a-InGaZnO4 (cooling rate 3 K/ps), Ga atom (bonded to 4 O; 3.41 Å from the defect) at an O vacancy holding one H (charge +1; as H on metal; the missing O was bonded to 2 Ga and 2 Zn; nearest metals Zn at 1.6 Å, Zn at 2.2 Å, Ga at 2.3 Å, Ga at 2.6 Å and Ga at 3.5 Å)
functional: DFT-r2SCAN
remark: such values missed their lab check; a learned potential made the glass
⁷¹Ga QCC (C_Q): 8.3 MHz
EFG asymmetry parameter η: 0.72

non-crystalline In–Ga–Zn oxide with [In]:[Ga]:[Zn] = 1:3:6, Ga atom (with a share of the trapped electrons; neighbours O at 1.91, 1.92 and 1.96 Å; nearest metal Zn at 2.49 Å; 1.54 Å from the defect) at an O vacancy holding one H (charge -1; as H on metal; the missing O was bonded to 1 Ga and 2 Zn; nearest metals Ga at 1.5 Å, Zn at 1.7 Å, Zn at 1.8 Å, Zn at 2.7 Å and Ga at 3.3 Å)
functional: HSE06 on r2SCAN geometries
remark: such values missed their lab check; a learned potential made the glass; metals trap two of the electrons, and in HSE06 such forms are almost never as stable as charge +1
⁷¹Ga QCC (C_Q): -23.9 MHz
EFG asymmetry parameter η: 0.36

Ga2O3 in the amorphous state, Ga atom (bonded to 5 O; 3.92 Å from the defect) at an O vacancy holding one H (charge +1; as H on metal; the missing O was bonded to 3 Ga; nearest metals Ga at 1.9 Å, Ga at 2.2 Å, Ga at 2.3 Å, Ga at 3.3 Å and Ga at 3.7 Å)
functional: LAK on r2SCAN geometries
remark: such values missed their lab check; a learned potential made the glass
⁷¹Ga QCC (C_Q): -28.0 MHz

non-crystalline In–Ga–Zn oxide with [In]:[Ga]:[Zn] = 2:1:1, Ga atom (bonded to 5 O; to 4 O without the defect; 2.41 Å from the defect) at an O vacancy holding two H (charge +2; as one H on metal and a hydroxyl; the missing O was bonded to 1 In, 1 Ga and 2 Zn; nearest metals In at 1.8 Å, Zn at 2.0 Å, Zn at 2.2 Å, Ga at 2.4 Å and Zn at 3.6 Å)
functional: HSE06 on r2SCAN geometries
remark: such values missed their lab check; a learned potential made the glass
⁷¹Ga QCC (C_Q): 18.0 MHz

non-crystalline In–Ga–Zn oxide with [In]:[Ga]:[Zn] = 1:2:1, Ga atom (bonded to 4 O; 2.84 Å from the defect) at interstitial H (charge -1; as a hydroxyl; nearest metals Ga at 2.3 Å, Zn at 2.3 Å, In at 2.6 Å, Ga at 2.8 Å and Ga at 3.0 Å)
functional: HSE06 on r2SCAN geometries
remark: such values missed their lab check; a learned potential made the glass; it may ionize in a larger cell; metals trap two of the electrons, and in HSE06 such forms are almost never as stable as charge +1
⁷¹Ga QCC (C_Q): -18.9 MHz

indium gallium oxide (amorphous, 1 In per 5 Ga), Ga atom (bonded to 4 O at 1.80 to 1.88 Å) (the lower in coupling of 2 such), melt-quench model no. 1, without defects
functional: r2SCAN with semicore states
remark: such values missed their lab check; a learned potential made the glass
⁷¹Ga QCC (C_Q): -18.5 MHz

gallium zinc oxide (amorphous, 2 Ga per 1 Zn), Ga atom (bonded to 4 O at 1.81 to 1.88 Å), melt-quench model no. 1, without defects
functional: LAK on r2SCAN geometries
remark: such values missed their lab check; a learned potential made the glass
⁷¹Ga QCC (C_Q): 11.2 MHz

non-crystalline In–Ga–Zn oxide with [In]:[Ga]:[Zn] = 3:1:1, Ga atom (bonded to 4 O; to 5 O without the defect; 2.51 Å from the defect) at an O vacancy (charge +2; the missing O was bonded to 2 In, 1 Ga and 1 Zn; nearest metals Zn at 2.1 Å, In at 2.4 Å, Ga at 2.5 Å, In at 2.7 Å and Zn at 3.3 Å)
functional: LAK on r2SCAN geometries
remark: such values missed their lab check; a learned potential made the glass; includes a lasting rearrangement of the glass
⁷¹Ga QCC (C_Q): 16.3 MHz